Relaxed structures from a DFT study of these cases:
- a C vacancy with added 4 H near the interface of nitrided SiO2 on the polar faces of 4H-SiC
- a C vacancy near the interface of nitrided SiO2 on the polar faces of 4H-SiC

They can include metastable forms and reference structures, such as a clean host or a free molecule. Learned potentials proposed many of the starting structures, and made any amorphous part.

A periodic cell (C82H7N13O62Si122, charge +1, net moment 1 μB), relaxed in r2SCAN:
286
Lattice="11.0972 0 0 -0.4268 11.089 0 -0.4669 -0.38 26.8402" pbc="T T T"
C 7.981 0.702 0.534
C 2.021 2.059 0.705
C 6.339 6.514 0.747
C 3.282 7.285 0.681
C 0.205 7.948 0.674
C 10.125 2.94 0.785
N 5.002 1.377 0.911
C 1.212 5.059 0.851
N 8.371 8.784 0.876
N 5.403 9.565 0.854
N 2.447 10.25 0.931
N 10.538 10.97 0.886
N 7.091 3.608 0.963
N 4.191 4.284 0.963
N 9.246 5.824 0.999
Si 7.102 10.007 1.235
Si 1.572 0.325 1.341
Si 9.723 1.135 1.289
Si 6.678 1.903 1.334
Si 3.754 2.588 1.343
Si 5.026 7.852 1.262
Si 1.991 8.552 1.315
Si 10.042 9.289 1.278
Si 4.137 10.758 1.341
Si 0.76 3.333 1.408
Si 8.773 4.135 1.416
Si 5.839 4.776 1.424
Si 2.942 5.512 1.411
Si 8.047 7.076 1.392
Si -0.162 6.249 1.45
C 1.573 0.378 3.235
C 9.677 1.132 3.197
C 6.707 1.858 3.229
C 3.711 2.591 3.245
C 4.993 7.769 3.184
C 1.99 8.493 3.214
C 10.121 9.237 3.196
C 7.128 10.026 3.171
C 4.142 10.732 3.233
C 0.743 3.337 3.277
C 8.827 4.088 3.289
C 5.853 4.826 3.295
C 2.881 5.56 3.283
C -0.124 6.286 3.305
C 7.977 7.056 3.272
Si 6.696 8.297 3.847
Si 3.71 9.004 3.84
Si 0.716 9.737 3.849
Si 8.835 10.487 3.83
Si 6.279 0.141 3.854
Si 3.285 0.871 3.866
Si 0.29 1.61 3.856
Si 8.403 2.353 3.874
Si 5.422 3.088 3.886
Si 2.45 3.826 3.898
Si 10.543 4.561 3.908
Si 7.553 5.328 3.911
Si 4.58 6.062 3.893
Si 1.587 6.779 3.885
Si 9.687 7.538 3.893
C 0.285 1.617 5.743
C 0.724 9.732 5.749
C 8.837 10.478 5.745
C 6.288 0.139 5.755
C 3.29 0.872 5.762
C 8.409 2.351 5.773
C 5.429 3.09 5.782
C 2.446 3.828 5.788
C 10.545 4.568 5.792
C 7.555 5.323 5.798
C 4.578 6.061 5.787
C 1.584 6.775 5.774
C 9.687 7.536 5.787
C 6.693 8.281 5.763
C 3.712 8.999 5.75
Si 1.563 0.385 6.337
Si 9.687 1.11 6.378
Si 6.708 1.858 6.403
Si 3.726 2.594 6.402
Si 0.732 3.333 6.393
Si 8.832 4.081 6.397
Si 5.851 4.82 6.414
Si 2.875 5.556 6.404
Si -0.129 6.299 6.399
Si 7.978 7.048 6.41
Si 4.994 7.781 6.407
Si 2.004 8.492 6.373
Si 10.119 9.256 6.4
Si 7.131 9.996 6.394
Si 4.159 10.73 6.362
C 1.556 0.39 8.2
C 9.688 1.106 8.265
C 6.706 1.86 8.3
C 3.73 2.595 8.292
C 0.732 3.335 8.28
C 8.825 4.089 8.275
C 5.845 4.819 8.309
C 2.875 5.557 8.291
C -0.132 6.307 8.283
C 7.98 7.046 8.31
C 4.989 7.778 8.311
C 2.001 8.488 8.267
C 10.124 9.261 8.306
C 7.129 9.995 8.297
C 4.163 10.732 8.254
Si 2.422 10.246 8.713
Si -0.111 -0.101 8.927
Si 7.99 0.628 8.931
Si 5.003 1.357 8.936
Si 2.027 2.071 8.883
Si 10.093 2.836 8.864
Si 7.132 3.589 8.935
Si 4.144 4.319 8.949
Si 1.163 5.088 8.89
Si 9.269 5.803 8.931
Si 6.273 6.544 8.945
Si 0.3 8.017 8.947
Si 8.417 8.771 8.941
Si 5.422 9.496 8.943
Si 3.285 7.275 8.953
H 2.332 10.329 10.149
C 10.081 2.84 10.717
C -0.115 -0.081 10.842
C 7.991 0.636 10.835
C 5.017 1.362 10.839
C 2.027 2.06 10.753
C 7.141 3.599 10.833
C 1.16 5.098 10.757
C 9.268 5.8 10.836
C 6.275 6.544 10.844
C 8.426 8.779 10.84
C 4.147 4.313 10.862
C 3.276 7.244 10.868
C 0.283 7.997 10.863
C 5.434 9.487 10.853
Si 0.72 3.336 11.169
Si 9.701 1.156 11.449
Si 8.861 4.069 11.45
H 3.113 9.553 11.407
H 3.105 0.1 11.542
Si 6.711 1.88 11.46
Si 3.699 2.584 11.478
Si 5.862 4.821 11.491
Si 2.837 5.519 11.508
Si -0.127 6.265 11.503
Si 7.99 7.05 11.451
Si 4.984 7.75 11.508
Si 10.13 9.286 11.492
Si 7.136 10.006 11.476
Si 1.525 0.453 11.65
Si 1.961 8.409 11.625
H 1.485 9.964 11.559
Si 4.22 10.751 11.6
C 0.734 3.314 12.898
C 9.727 1.173 13.348
C 6.692 1.88 13.332
C 8.004 7.056 13.313
C 3.691 2.594 13.391
C 8.903 4.05 13.366
C 5.906 4.827 13.4
C 2.827 5.489 13.446
C 4.973 7.718 13.429
C 10.129 9.309 13.406
C 7.126 10.008 13.365
C -0.125 6.246 13.459
C 1.971 8.435 13.481
C 4.177 10.705 13.47
C 1.571 0.431 13.615
Si 8.411 2.363 13.95
Si 2.212 3.728 13.915
Si -0.376 4.387 13.921
Si 7.663 5.33 13.942
Si 6.288 0.162 14.018
Si 0.343 1.854 13.968
Si 5.428 3.126 14.015
Si 9.681 7.58 13.984
Si 6.707 8.26 13.992
Si 3.698 8.963 14.001
Si 8.82 10.555 13.972
Si 3.344 0.887 14.084
Si 4.555 5.956 14.073
Si 0.721 9.728 14.146
Si 1.565 6.697 14.152
C 0.723 3.328 15.226
H 6.713 8.253 15.472
O 8.421 2.206 15.588
O 7.946 5.451 15.554
O 3.504 8.902 15.622
O 8.585 10.752 15.605
N 6.345 0.43 15.748
O 3.666 0.988 15.7
O 4.555 5.683 15.709
N 9.509 7.768 15.693
N 5.395 3.115 15.771
N 1.628 6.751 15.917
N 0.746 9.4 15.883
Si 7.968 0.773 16.241
Si 5.095 1.483 16.346
H 0.707 3.315 16.315
Si 2.141 8.395 16.352
Si 8.979 6.315 16.459
O 10.341 5.428 16.732
Si -0.625 8.757 16.749
Si 5.013 4.504 16.756
Si 0.597 6.226 17.23
O 6.121 5.178 17.735
O 7.973 0.888 17.816
O 3.906 3.933 17.836
O 8.213 6.781 17.77
O 0.017 7.658 17.768
O 2.599 8.359 17.875
O 9.745 9.676 17.861
O 4.955 1.549 17.958
Si 6.868 6.358 18.55
O 1.152 5.627 18.647
O 5.946 7.682 18.701
O 0.287 0.638 18.837
Si 4.002 2.604 18.78
O 2.533 1.967 18.97
Si 10.012 10.465 19.245
Si 7.635 0.391 19.312
O 6.039 10.347 19.329
Si 2.475 8.834 19.401
O 2.072 10.399 19.368
Si 1.732 0.723 19.575
O 9.012 -0.241 19.833
Si 5.543 8.846 19.758
O 7.432 5.817 19.954
O 3.956 8.787 20.034
O 10.14 6.219 20.14
Si 0.681 6.36 20.061
O 1.439 7.816 20.137
O 7.408 1.738 20.169
O 4.618 2.851 20.241
O -0.368 9.793 20.572
Si 8.801 5.527 20.772
O 8.922 3.9 20.887
O 6.254 8.449 21.147
O 1.433 0.847 21.177
Si 7.919 2.715 21.369
O 1.191 5.618 21.41
Si 5.122 2.63 21.759
Si 0.216 10.662 21.837
O 6.547 3.385 21.937
O 5.415 1.077 22.148
O 8.569 6.154 22.233
O 7.583 10.439 22.179
O 8.662 1.843 22.519
Si 6.602 9.21 22.513
O 10.53 0.039 22.776
O 3.977 3.13 22.767
O 1.265 9.889 22.804
Si 8.978 0.33 23.01
Si 1.291 5.774 23.009
O 5.289 9.805 23.236
O 2.35 6.918 23.439
Si 5.268 0.235 23.523
Si 7.72 6.621 23.502
O 7.326 8.175 23.476
O 1.82 4.374 23.59
O 6.388 5.712 23.662
O -0.104 6.137 23.729
O 3.711 0.225 23.879
Si 3.182 3.663 24.055
Si 2.032 10.351 24.161
O 8.637 0.013 24.581
O 4.587 7.319 24.713
O 6.14 0.861 24.762
O 4.198 4.68 24.799
Si 5.294 5.861 24.829
O 8.625 6.537 24.82
Si 2.989 7.522 24.785
O 2.568 9.054 24.941
O 1.495 0.124 25.125
O 2.653 2.525 25.079
Si 10.118 6.053 25.085
O -0.059 2.159 25.197
O 8.258 2.373 25.343
Si 7.597 0.866 25.498
O 9.978 4.471 25.454
Si 1.417 1.649 25.668
Si 9.727 2.912 25.803
O 2.515 6.693 26.112
O -0.289 7.146 26.11
O 6.14 5.859 26.203
H 0.791 4.688 26.601

A periodic cell (C82H7N13O62Si122, charge +1, net moment 1 μB), relaxed in r2SCAN:
286
Lattice="11.0972 0 0 -0.4268 11.089 0 -0.4669 -0.38 26.8402" pbc="T T T"
C 7.981 0.7 0.531
C 2.022 2.058 0.702
C 6.34 6.512 0.744
C 3.283 7.284 0.678
C 0.206 7.947 0.671
C 10.126 2.938 0.782
C 1.213 5.058 0.848
N 5.003 1.376 0.909
N 8.372 8.783 0.873
N 5.404 9.564 0.852
N 2.447 10.249 0.928
N 10.539 10.969 0.883
N 7.092 3.607 0.96
N 4.192 4.282 0.96
N 9.247 5.823 0.996
Si 7.102 10.006 1.232
Si 1.573 0.324 1.339
Si 9.723 1.134 1.286
Si 6.678 1.901 1.331
Si 3.754 2.587 1.341
Si 5.026 7.851 1.259
Si 1.992 8.55 1.312
Si 10.043 9.288 1.275
Si 4.138 10.757 1.338
Si 0.761 3.332 1.405
Si 8.774 4.133 1.413
Si 5.84 4.774 1.421
Si 2.943 5.511 1.409
Si -0.161 6.247 1.448
Si 8.047 7.075 1.389
C 1.574 0.377 3.232
C 9.678 1.131 3.194
C 6.707 1.857 3.227
C 3.712 2.59 3.242
C 4.993 7.768 3.181
C 1.991 8.492 3.211
C 10.122 9.236 3.193
C 7.129 10.024 3.168
C 4.143 10.731 3.231
C 0.743 3.336 3.274
C 8.828 4.086 3.286
C 5.854 4.825 3.292
C 2.882 5.559 3.28
C -0.124 6.285 3.302
C 7.978 7.055 3.269
Si 6.697 8.296 3.844
Si 3.71 9.003 3.837
Si 0.717 9.736 3.847
Si 8.836 10.485 3.827
Si 6.28 0.14 3.852
Si 3.286 0.87 3.864
Si 0.291 1.609 3.854
Si 8.403 2.352 3.871
Si 5.423 3.087 3.884
Si 2.451 3.825 3.895
Si 10.544 4.559 3.905
Si 7.554 5.327 3.908
Si 4.581 6.06 3.89
Si 1.588 6.778 3.882
Si 9.688 7.537 3.891
C 0.286 1.616 5.741
C 3.713 8.998 5.748
C 0.725 9.731 5.746
C 8.838 10.477 5.742
C 6.288 0.137 5.753
C 3.291 0.871 5.76
C 8.409 2.35 5.77
C 5.43 3.089 5.78
C 2.447 3.827 5.786
C 10.546 4.567 5.79
C 7.556 5.322 5.795
C 4.579 6.059 5.785
C 1.585 6.774 5.772
C 9.688 7.534 5.784
C 6.694 8.28 5.761
Si 1.564 0.384 6.334
Si 9.688 1.109 6.376
Si 6.709 1.856 6.4
Si 3.727 2.592 6.399
Si 0.733 3.332 6.39
Si 8.833 4.08 6.394
Si 5.851 4.819 6.411
Si 2.876 5.555 6.402
Si -0.128 6.298 6.397
Si 7.979 7.046 6.408
Si 4.994 7.78 6.405
Si 2.005 8.491 6.37
Si 10.12 9.255 6.397
Si 7.132 9.995 6.391
Si 4.16 10.729 6.359
C 1.556 0.389 8.197
C 9.689 1.105 8.262
C 6.707 1.859 8.297
C 3.73 2.594 8.29
C 0.733 3.334 8.278
C 8.826 4.088 8.273
C 5.846 4.818 8.306
C 2.876 5.556 8.288
C -0.132 6.306 8.281
C 7.981 7.045 8.307
C 4.99 7.777 8.308
C 2.002 8.487 8.264
C 10.125 9.26 8.303
C 7.13 9.994 8.294
C 4.164 10.731 8.251
Si 2.423 10.245 8.711
Si -0.111 -0.102 8.925
Si 7.99 0.626 8.929
Si 5.003 1.356 8.934
Si 2.028 2.07 8.88
Si 10.094 2.835 8.861
Si 7.133 3.588 8.932
Si 4.145 4.318 8.947
Si 1.163 5.087 8.887
Si 9.27 5.802 8.929
Si 6.274 6.543 8.943
Si 0.301 8.016 8.945
Si 8.418 8.77 8.939
Si 5.422 9.495 8.941
Si 3.286 7.274 8.95
H 2.333 10.328 10.147
C 10.081 2.839 10.715
C -0.114 -0.082 10.839
C 7.991 0.635 10.832
C 5.018 1.361 10.836
C 2.028 2.059 10.75
C 7.141 3.598 10.83
C 1.161 5.097 10.754
C 9.269 5.799 10.834
C 6.275 6.543 10.841
C 8.427 8.778 10.838
C 4.148 4.312 10.86
C 3.277 7.243 10.865
C 0.284 7.996 10.86
C 5.434 9.486 10.85
Si 0.721 3.335 11.167
Si 9.701 1.155 11.447
Si 8.862 4.068 11.447
Si 7.99 7.049 11.448
H 3.113 9.552 11.404
H 3.106 0.099 11.539
Si 6.711 1.879 11.457
Si 3.699 2.583 11.475
Si 5.862 4.82 11.489
Si 2.838 5.518 11.505
Si -0.127 6.264 11.501
Si 4.984 7.749 11.505
Si 10.131 9.285 11.489
Si 7.137 10.005 11.473
Si 1.525 0.452 11.647
Si 1.962 8.408 11.623
H 1.485 9.963 11.556
Si 4.22 10.75 11.597
C 0.734 3.313 12.895
C 9.728 1.172 13.346
C 6.692 1.879 13.33
C 8.005 7.055 13.311
C 3.691 2.593 13.388
C 8.903 4.049 13.364
C 5.907 4.826 13.398
C 2.827 5.488 13.444
C 4.974 7.717 13.427
C 10.13 9.308 13.403
C 7.126 10.007 13.363
C -0.124 6.245 13.457
C 1.971 8.435 13.479
C 4.178 10.704 13.467
C 1.571 0.43 13.612
Si 8.411 2.362 13.947
Si 2.212 3.726 13.912
Si -0.375 4.386 13.919
Si 7.663 5.329 13.939
Si 6.288 0.161 14.016
Si 0.343 1.853 13.965
Si 5.428 3.125 14.012
Si 9.682 7.579 13.981
Si 6.707 8.259 13.989
Si 3.698 8.963 13.998
Si 8.82 10.554 13.969
Si 3.344 0.886 14.081
Si 4.556 5.955 14.07
Si 1.565 6.697 14.15
Si 0.721 9.727 14.143
C 0.723 3.327 15.224
H 6.713 8.252 15.469
O 8.421 2.205 15.586
O 7.947 5.45 15.551
O 3.504 8.902 15.619
O 8.585 10.751 15.603
N 6.345 0.428 15.746
O 3.665 0.987 15.697
O 4.555 5.682 15.707
N 9.509 7.768 15.69
N 5.394 3.114 15.769
N 1.628 6.752 15.915
N 0.745 9.4 15.88
Si 7.968 0.772 16.239
Si 5.094 1.481 16.343
H 0.707 3.314 16.312
Si 2.14 8.396 16.35
Si 8.98 6.314 16.456
O 10.342 5.427 16.73
Si -0.625 8.757 16.747
Si 5.013 4.503 16.754
Si 0.597 6.226 17.227
O 6.122 5.177 17.732
O 7.971 0.886 17.814
O 3.907 3.932 17.834
O 8.214 6.78 17.767
O 0.017 7.658 17.766
O 2.598 8.364 17.873
O 9.744 9.676 17.858
O 4.954 1.547 17.956
Si 6.869 6.356 18.547
O 1.154 5.627 18.644
O 5.949 7.68 18.7
O 0.291 0.636 18.832
Si 4.004 2.603 18.779
O 2.534 1.969 18.973
Si 10.014 10.464 19.242
Si 7.636 0.391 19.311
O 6.042 10.345 19.331
Si 2.476 8.834 19.401
O 2.076 10.4 19.373
Si 1.733 0.723 19.576
O 9.015 -0.238 19.831
Si 5.544 8.844 19.758
O 7.434 5.812 19.951
O 3.958 8.784 20.032
O 10.141 6.218 20.137
Si 0.683 6.36 20.058
O 1.44 7.815 20.135
O 7.41 1.739 20.166
O 4.624 2.851 20.238
O -0.368 9.791 20.569
Si 8.803 5.526 20.77
O 8.925 3.9 20.889
O 6.253 8.445 21.147
O 1.428 0.848 21.177
Si 7.921 2.714 21.368
O 1.193 5.617 21.407
Si 5.125 2.629 21.756
Si 0.215 10.659 21.835
O 6.549 3.383 21.937
O 5.416 1.076 22.145
O 8.569 6.158 22.229
O 7.582 10.437 22.175
O 8.665 1.839 22.516
Si 6.602 9.208 22.512
O 10.529 0.032 22.776
O 3.977 3.129 22.763
O 1.266 9.888 22.8
Si 8.977 0.327 23.008
Si 1.292 5.773 23.006
O 5.288 9.804 23.235
O 2.35 6.917 23.436
Si 5.268 0.235 23.52
Si 7.721 6.621 23.499
O 7.326 8.175 23.477
O 1.822 4.373 23.588
O 6.39 5.711 23.659
O -0.104 6.135 23.726
O 3.711 0.225 23.874
Si 3.183 3.662 24.052
Si 2.033 10.35 24.157
O 8.635 0.01 24.578
O 4.588 7.317 24.709
O 6.139 0.861 24.759
O 4.2 4.677 24.796
Si 5.296 5.859 24.825
O 8.626 6.534 24.817
Si 2.99 7.521 24.782
O 2.571 9.054 24.938
O 1.496 0.122 25.122
O 2.654 2.524 25.075
Si 10.119 6.051 25.082
O -0.058 2.157 25.194
O 8.259 2.371 25.34
Si 7.597 0.865 25.495
O 9.98 4.469 25.451
Si 1.418 1.647 25.665
Si 9.729 2.91 25.8
O 2.516 6.693 26.109
O -0.288 7.145 26.107
O 6.141 5.858 26.2
H 0.792 4.686 26.598

A periodic cell (C82H7N13O62Si122, charge +1, net moment 1 μB), relaxed in r2SCAN:
286
Lattice="11.0972 0 0 -0.4268 11.089 0 -0.4669 -0.38 26.8402" pbc="T T T"
C 7.981 0.702 0.535
C 2.022 2.06 0.706
C 6.341 6.515 0.749
C 3.284 7.288 0.686
C 0.206 7.949 0.678
C 10.126 2.94 0.787
N 5.003 1.378 0.913
C 1.214 5.061 0.854
N 8.373 8.784 0.877
N 5.404 9.565 0.856
N 2.447 10.25 0.933
N 10.539 10.971 0.887
N 7.092 3.61 0.964
N 4.192 4.286 0.965
N 9.248 5.824 1.002
Si 7.103 10.006 1.237
Si 1.573 0.325 1.343
Si 9.723 1.135 1.291
Si 6.679 1.904 1.336
Si 3.755 2.59 1.345
Si 5.027 7.851 1.265
Si 1.992 8.551 1.317
Si 10.043 9.288 1.28
Si 4.138 10.758 1.343
Si 0.761 3.335 1.409
Si 8.774 4.136 1.419
Si 5.84 4.777 1.426
Si 2.943 5.515 1.415
Si 8.048 7.076 1.395
Si -0.16 6.251 1.455
C 1.573 0.379 3.236
C 9.677 1.133 3.198
C 6.708 1.859 3.231
C 3.712 2.593 3.246
C 4.994 7.77 3.188
C 1.991 8.495 3.218
C 10.122 9.238 3.199
C 7.13 10.025 3.173
C 4.143 10.732 3.235
C 0.743 3.339 3.278
C 8.828 4.088 3.292
C 5.854 4.827 3.297
C 2.881 5.562 3.287
C -0.122 6.288 3.31
C 7.979 7.056 3.275
Si 6.698 8.296 3.847
Si 3.71 9.002 3.84
Si 8.837 10.486 3.83
Si 6.283 0.141 3.851
Si 3.287 0.872 3.863
Si 0.29 1.612 3.854
Si 8.404 2.353 3.876
Si 5.424 3.088 3.887
Si 2.451 3.827 3.899
Si 10.544 4.562 3.909
Si 7.555 5.328 3.913
Si 4.582 6.061 3.894
Si 1.589 6.783 3.891
Si 9.688 7.539 3.895
Si 0.718 9.736 3.85
C 0.283 1.621 5.741
C 8.838 10.479 5.748
C 6.292 0.139 5.752
C 3.291 0.874 5.759
C 8.41 2.35 5.778
C 5.43 3.09 5.784
C 2.445 3.83 5.79
C 10.544 4.571 5.794
C 7.555 5.323 5.8
C 4.578 6.06 5.79
C 1.585 6.783 5.788
C 9.687 7.537 5.79
C 6.694 8.28 5.766
C 3.712 8.999 5.755
C 0.725 9.735 5.754
Si 1.561 0.392 6.324
Si 4.163 10.732 6.347
Si 9.688 1.11 6.379
Si 6.708 1.858 6.402
Si 3.725 2.595 6.397
Si 0.729 3.337 6.39
Si 8.831 4.082 6.397
Si 5.851 4.82 6.413
Si 2.874 5.557 6.405
Si -0.132 6.301 6.399
Si 7.978 7.048 6.41
Si 4.993 7.78 6.405
Si 2.005 8.503 6.383
Si 10.119 9.258 6.399
Si 7.132 9.996 6.39
C 1.554 0.403 8.184
C 4.178 10.732 8.237
C 9.694 1.1 8.275
C 6.708 1.856 8.305
C 3.73 2.594 8.292
C 0.729 3.338 8.281
C 8.825 4.084 8.278
C 5.846 4.816 8.311
C 2.874 5.557 8.294
C -0.134 6.305 8.286
C 7.981 7.043 8.313
C 4.99 7.773 8.313
C 2.004 8.508 8.306
C 10.125 9.261 8.311
C 7.131 9.991 8.298
Si 2.432 10.282 8.691
Si -0.098 -0.103 8.919
Si 7.992 0.623 8.928
Si 5.001 1.354 8.924
Si 2.022 2.084 8.872
Si 10.092 2.836 8.863
Si 7.13 3.586 8.931
Si 4.144 4.318 8.945
Si 1.158 5.09 8.887
Si 9.264 5.798 8.928
Si 6.273 6.54 8.943
Si 0.288 8.014 8.944
Si 8.416 8.769 8.938
Si 5.422 9.491 8.928
Si 3.286 7.271 8.95
H 2.389 10.638 10.104
C 10.083 2.829 10.721
C 8.002 0.622 10.838
C 4.993 1.34 10.839
C 2.026 2.108 10.75
C 7.132 3.582 10.834
C 1.157 5.102 10.761
C 9.253 5.778 10.838
C 6.277 6.534 10.845
C 8.431 8.773 10.843
C 5.438 9.466 10.848
C -0.048 -0.109 10.857
C 4.154 4.299 10.863
C 3.288 7.207 10.872
C 0.236 7.958 10.868
H 2.005 9.578 10.875
Si 0.713 3.353 11.173
Si 8.852 4.048 11.448
Si 7.99 7.038 11.448
H 3.081 9.634 11.358
Si 9.719 1.144 11.453
Si 6.712 1.866 11.458
Si 3.704 2.586 11.477
Si 5.866 4.809 11.488
Si 2.85 5.486 11.503
Si -0.153 6.229 11.507
Si 4.991 7.729 11.508
Si 10.134 9.271 11.503
Si 7.15 9.995 11.479
H 2.921 -0.035 11.629
Si 1.928 8.242 11.595
Si 4.273 10.747 11.591
Si 1.516 0.571 11.672
C 0.722 3.317 12.905
C 6.683 1.874 13.331
C 7.998 7.051 13.314
C 9.723 1.168 13.353
C 3.683 2.596 13.395
C 8.894 4.045 13.369
C 5.901 4.823 13.402
C 2.821 5.488 13.446
C 4.969 7.713 13.427
C 1.961 8.46 13.43
C 10.117 9.306 13.409
C 7.118 10.003 13.368
C -0.135 6.242 13.463
C 4.165 10.709 13.452
C 1.556 0.443 13.627
Si 8.403 2.358 13.948
Si 2.204 3.729 13.918
Si -0.388 4.385 13.928
Si 7.657 5.325 13.943
Si 6.284 0.16 14.017
Si 0.327 1.861 13.983
Si 5.423 3.123 14.015
Si 9.671 7.575 13.984
Si 6.702 8.253 13.993
Si 3.693 8.962 13.974
Si 8.811 10.55 13.975
Si 3.338 0.893 14.086
Si 4.552 5.951 14.073
Si 1.558 6.698 14.14
Si 0.704 9.735 14.129
C 0.717 3.332 15.235
H 6.705 8.246 15.473
O 8.412 2.198 15.587
O 7.945 5.449 15.555
O 3.482 8.911 15.59
O 8.577 10.745 15.608
N 6.336 0.421 15.747
O 3.662 0.979 15.699
O 4.551 5.68 15.71
N 9.501 7.77 15.692
N 5.391 3.11 15.772
N 1.626 6.765 15.903
N 0.738 9.404 15.862
Si 7.96 0.766 16.242
Si 5.09 1.479 16.348
H 0.702 3.317 16.323
Si 2.132 8.408 16.343
Si 8.976 6.315 16.459
O 10.343 5.434 16.727
Si -0.631 8.763 16.74
Si 5.012 4.502 16.758
Si 0.598 6.234 17.222
O 6.122 5.177 17.732
O 7.962 0.885 17.816
O 3.907 3.932 17.839
O 8.214 6.78 17.772
O 0.024 7.669 17.756
O 2.601 8.386 17.861
O 9.747 9.682 17.855
O 4.948 1.544 17.959
O 1.155 5.636 18.637
Si 6.869 6.355 18.552
O 5.949 7.68 18.703
O 0.291 0.639 18.832
Si 4.003 2.604 18.785
O 2.531 1.975 18.978
Si 10.015 10.468 19.243
Si 7.634 0.39 19.316
O 6.041 10.345 19.334
Si 2.476 8.842 19.396
O 2.079 10.408 19.377
Si 1.731 0.729 19.581
O 9.015 -0.238 19.829
Si 5.544 8.843 19.761
O 7.434 5.81 19.953
O 3.956 8.782 20.026
O 10.142 6.217 20.132
Si 0.683 6.363 20.056
O 1.439 7.821 20.122
O 7.411 1.74 20.168
O 4.626 2.851 20.241
O -0.366 9.794 20.568
Si 8.804 5.526 20.773
O 8.927 3.899 20.89
O 1.422 0.852 21.18
O 6.25 8.445 21.151
Si 7.923 2.715 21.372
O 1.194 5.626 21.407
Si 5.127 2.629 21.761
Si 0.214 10.661 21.839
O 6.552 3.386 21.938
O 5.421 1.077 22.148
O 8.571 6.16 22.23
O 7.581 10.438 22.174
O 8.666 1.839 22.517
Si 6.601 9.209 22.515
O 10.526 0.028 22.778
O 3.979 3.129 22.766
O 1.268 9.891 22.801
Si 8.975 0.325 23.011
Si 1.293 5.777 23.009
O 5.289 9.806 23.239
O 2.35 6.921 23.44
Si 5.269 0.237 23.524
Si 7.723 6.621 23.502
O 7.329 8.175 23.476
O 1.824 4.375 23.581
O 6.391 5.712 23.661
O -0.103 6.135 23.729
O 3.711 0.229 23.873
Si 3.183 3.664 24.054
Si 2.034 10.353 24.16
O 8.631 0.009 24.579
O 4.59 7.319 24.707
O 6.139 0.863 24.763
O 4.201 4.68 24.796
Si 5.297 5.862 24.829
O 8.628 6.535 24.819
Si 2.991 7.523 24.787
O 2.573 9.057 24.939
O 1.496 0.125 25.122
O 2.652 2.527 25.077
Si 10.121 6.052 25.088
O -0.059 2.158 25.197
O 8.261 2.37 25.342
Si 7.596 0.866 25.501
O 9.98 4.469 25.454
Si 1.418 1.649 25.669
Si 9.729 2.911 25.805
O 2.519 6.696 26.113
O -0.288 7.145 26.112
O 6.141 5.86 26.203
H 0.792 4.692 26.604
